Calculated properties

Compound; Space group; Method; Remark; Mixing energy relative to Au and In in the Im-3m structure [meV/atom]
InAu3; Fm-3m; PET-OMAD-S (machine-learned potential); doubtful: the cell and its end members may not have kept one structure; -111.0